DFT results

We ran GGA-PBEsol on the (6-1-50) facet of cobalt (P63/mmc) (miscut from (10-10), no reconstruction, short first interlayer spacing on the terrace, lowest-energy step-edge termination (PBEsol), minimum coordination number 7 at Co) (remark: not checked against measurements) and found that its work function is 4.71 eV. As measured, Co (phase not stated) has a work function of 5 eV (typical literature value).
When the (401) surface of Pt (Fm-3m) (unreconstructed, vicinal to (100)) is calculated with LDA on rescaled PBEsol geometries (remark: not checked against measurements), the work function is 5.87 eV. Measurements on Pt (Fm-3m) find a work function of 5.7 eV (approximate value).
When (100) cleavage with H occupying interstitial sites on the fracture plane in iridium (Fm-3m) (H sheet density 13.54 nm⁻² (1 per primitive in-plane cell), no net charge, cleaved between atomic layers 1.92 Å apart, then relaxed with H on the surface) is calculated with r²SCAN, the work function (of the face with H) is 5.63 eV.